Simulation summary

1. Pt3Ni3Mn2 (space group R-3m): PBE formation energy -0.2 eV per atom
2. Mn2Ga5 (space group P4/mbm): r2SCAN formation energy -0.1 eV per atom
3. Ag3BaRa2P3 (space group P-62m): r2SCAN formation energy -0.8 eV per atom
4. Ag2Li2SiSe4 (space group Pban): r2SCAN formation energy -0.7 eV per atom
5. PdIF (space group Pc): r2SCAN+rVV10 formation energy -0.8 eV per atom
6. LaSb3Se6 (space group Pmc21): r2SCAN+D4 formation energy -0.8 eV per atom
7. Sc3Ru2Ag3Zn4 (space group P4/mmm): r2SCAN formation energy -0.3 eV per atom
8. NbTa2B3S2 (space group P3m1), spin-unpolarized: r2SCAN+rVV10 formation energy -0.9 eV per atom